Simulation summary

## NiCu5 (001) surface (space group P2/m), film thickness 18.7 Å
DFT-PBE results
mean distance to the nearest neighbour: 2.529 Å
distance between the film's outermost nuclei: 16.65 Å
shortest distance between two atoms: 2.513 Å

## W2Mo (100) surface (space group C2/m), film thickness 9.5 Å
DFT-PBE results
mean distance to the nearest neighbour: 2.670 Å
distance between the film's outermost nuclei: 7.662 Å
shortest distance between two atoms: 2.647 Å

## GeSb2Te4 (GST124) (space group R3m), nanosheet, 2L
rev-vdW-DF2 results
mean distance to the nearest neighbour: 2.985 Å
height between the outermost atoms: 24.98 Å
mean spacing of the layers: 13.90 Å

## NaInTe2 (space group I4/mcm), (101) surface, 8.1 Å film
DFT-PBEsol results
mean distance to the nearest neighbour: 2.874 Å
distance between the film's outermost nuclei: 6.341 Å
shortest distance between two atoms: 2.640 Å

## TaIrSi (010) surface (space group Pnma), film thickness 7.6 Å
DFT-PBEsol results
mean distance to the nearest neighbour: 2.456 Å
distance between the film's outermost nuclei: 6.054 Å
shortest distance between two atoms: 2.334 Å

## B2AlP2As (11-20) surface (space group P3m1), film thickness 5.2 Å
DFT-PBE results
mean distance to the nearest neighbour: 2.019 Å
distance between the film's outermost nuclei: 4.334 Å
shortest distance between two atoms: 1.913 Å

## CdI2-type hafnium disulfide, nanosheet, 4L
PBE+D3(BJ) results
mean distance to the nearest neighbour: 2.543 Å
height between the outermost atoms: 20.20 Å
mean spacing of the layers: 5.760 Å

## ZnSiAsSb, slab cut parallel to the (11-20) plane, roughly 8 angstroms thick, using the ordered phase's crystallographic axes, outermost arsenic atoms replaced by bismuth
DFT-PBEsol results
mean distance to the nearest neighbour: 2.467 Å
height between the outermost atoms: 7.648 Å
distance from a replaced site to the nearest atom of the rest of the film: 2.537 Å

## Al2AsSb (space group R3m), (11-20) surface, 10.5 Å film
DFT-PBEsol results
mean distance to the nearest neighbour: 2.501 Å
distance between the film's outermost nuclei: 9.236 Å
shortest distance between two atoms: 2.428 Å

## Na6ZnGe2 (010) surface (space group C2/m), film thickness 10.4 Å
DFT-r2SCAN results
mean distance to the nearest neighbour: 2.763 Å
distance between the film's outermost nuclei: 8.193 Å
shortest distance between two atoms: 2.373 Å

## zinc-blende gallium phosphide (110) surface, film thickness 5.8 Å
DFT-PBEsol results
mean distance to the nearest neighbour: 2.339 Å
distance between the film's outermost nuclei: 4.272 Å
shortest distance between two atoms: 2.323 Å

## SnSiO4 (space group I-4), (100) surface, 5.3 Å film
DFT-PBEsol results
mean distance to the nearest neighbour: 1.707 Å
distance between the film's outermost nuclei: 2.543 Å
shortest distance between two atoms: 1.658 Å

## AgGaSeTe (010) surface (space group Cc), film thickness 4.3 Å
DFT-PBEsol results
mean distance to the nearest neighbour: 2.492 Å
distance between the film's outermost nuclei: 3.491 Å
shortest distance between two atoms: 2.384 Å

## Y4AgHg2In (space group R-3m), (11-20) surface, 5.2 Å film
DFT-r2SCAN results
mean distance to the nearest neighbour: 3.038 Å
distance between the film's outermost nuclei: 3.036 Å
shortest distance between two atoms: 2.945 Å

## ZrTiN2 (11-20) surface (space group R-3m), film thickness 4.7 Å
DFT-PBEsol results
mean distance to the nearest neighbour: 2.102 Å
distance between the film's outermost nuclei: 3.027 Å
shortest distance between two atoms: 2.021 Å

## TiSSe (space group P63mc), nanosheet, 2L
PBE+D3(BJ) results
mean distance to the nearest neighbour: 2.453 Å
height between the outermost atoms: 8.892 Å
mean spacing of the layers: 5.893 Å

## Cd2Hg3Se2Te3 (010) surface (space group Cm), film thickness 6.9 Å
DFT-r2SCAN results
mean distance to the nearest neighbour: 2.682 Å
distance between the film's outermost nuclei: 5.080 Å
shortest distance between two atoms: 2.593 Å

## Al4P3N, sheet
DFT-PBEsol results
mean distance to the nearest neighbour: 2.025 Å
height between the outermost atoms: 0.000 Å
lattice constant a: 7.404 Å
mean distance from N to its 3 nearest neighbours: 1.850 Å
mean distance from P to its 3 nearest neighbours: 2.247 Å

## CdZnO2 (11-20) surface (space group P3m1), film thickness 6.8 Å
DFT-PBEsol results
mean distance to the nearest neighbour: 1.968 Å
distance between the film's outermost nuclei: 5.445 Å
shortest distance between two atoms: 1.867 Å

## Zr3Ga2 (space group P4/mbm), (100) surface, 3.7 Å film
DFT-PBE results
mean distance to the nearest neighbour: 2.816 Å
distance between the film's outermost nuclei: 2.208 Å
shortest distance between two atoms: 2.722 Å

## wurtzite gallium arsenide (11-20) surface, film thickness 6.0 Å
DFT-PBEsol results
mean distance to the nearest neighbour: 2.446 Å
distance between the film's outermost nuclei: 4.456 Å
shortest distance between two atoms: 2.425 Å

## SnSTe (space group P3m1), nanosheet, 2L
PBE+D3(BJ) results
mean distance to the nearest neighbour: 2.736 Å
height between the outermost atoms: 9.556 Å
mean spacing of the layers: 6.391 Å

## WGeSi (010) surface (space group Cmcm), film thickness 12.1 Å
DFT-PBE results
mean distance to the nearest neighbour: 2.605 Å
distance between the film's outermost nuclei: 11.28 Å
shortest distance between two atoms: 2.483 Å

## AgCu2Sn, (100) film, about 9 Å thick (on the ordered crystal's own axes), with Ta for the outermost Sn
DFT-PBEsol results
mean distance to the nearest neighbour: 2.617 Å
height between the outermost atoms: 7.008 Å
distance from a replaced site to the nearest atom of the rest of the film: 2.579 Å